Calculated properties

DFT-PBEsol gives a neutral Zr vacancy (VZr) in ZrCuSiP (P4/nmm) (32-atom cell, from the pure elements) an E_form of 4.84 eV.

DFT-r2SCAN gives a neutral Ge vacancy (VGe) in a sheet of GST-124 (GeSb2Te4) (28-atom cell, from the pure elements) an E_form of 1.21 eV.

SevenNet-0 (machine-learned potential) gives a neutral N vacancy (VN) in w-boron nitride (36-atom cell, B-rich) an E_form of 3.90 eV.

DFT-PBE gives a neutral O vacancy (VO) in t-hafnium dioxide (24-atom cell, O-rich) (remark: doubtful: it includes the strain energy of another functional's geometry) an E_form of 6.04 eV.

r2SCAN+D3(BJ) gives a neutral W-on-Mo antisite in WMoS4 (Pm) (36-atom cell, from the pure elements) an E_form of 0.21 eV.

SevenNet-l3i5 (machine-learned potential) predicts that a neutral B vacancy (VB) in barium boride (BaB6) (R-3m) (under +3% of biaxial strain in the (111) plane, 28-atom cell, Ba-rich) has an E_form of 2.14 eV.

MACE-MPA-0 (machine-learned potential) gives the neutral Li interstitial (Li_i) in rutile stannic oxide (24-atom cell, Sn-rich) an E_form of -1.12 eV.

MACE-MPA-0 (machine-learned potential) gives a neutral N vacancy (VN) in Nb5CN4 (I4/m) (30-atom cell, from the pure elements) an E_form of 1.09 eV.

DFT-r2SCAN predicts that a neutral Pd antisite on the Mn site (PdMn) in MnFePd6 (Fm-3m) (32-atom cell, from the pure elements) (remark: doubtful: it includes the strain energy of another functional's geometry) has an E_form of 1.57 eV.

DFT-PBE gives a neutral Sn vacancy (VSn) (next to 4 Sn) in ordered Sn0.5Ge0.5 (P3m1) (32-atom cell, Sn-rich) an E_form of 1.07 eV.

DFT-PBEsol predicts that a neutral Sn antisite on the Ge site (SnGe) in ordered Sn0.25Ge0.125Si0.625 (R3m) (32-atom cell, from the pure elements) has an E_form of 0.23 eV.

SevenNet-l3i5 (machine-learned potential) predicts that a neutral Al vacancy (VAl) in alpha-aluminium oxide (40-atom cell, O-rich) has an E_form of 3.85 eV.

SevenNet-0 (machine-learned potential) gives a neutral N vacancy (VN) in tantalum mononitride (TaN) (P-3m1) (36-atom cell, N-rich) an E_form of 2.98 eV.

vdW-DF-cx predicts that the neutral Li interstitial (Li_i) in skippenite (Bi2Se2Te) (35-atom cell, from the pure elements) (remark: doubtful: it includes the strain energy of another functional's geometry) has an E_form of -1.06 eV.

DFT-PBEsol predicts that a neutral Te vacancy (VTe) in lithium gallium ditelluride (LiGaTe2) (P-4m2) (32-atom cell, from the pure elements) has an E_form of 2.21 eV.

PET-MAD-S 1.6 (machine-learned potential) predicts that a neutral Zn vacancy (VZn) (next to 3 Se and 1 Te) in Zn2HgSeTe2 (P3m1) (24-atom cell, from the pure elements) has an E_form of 2.24 eV.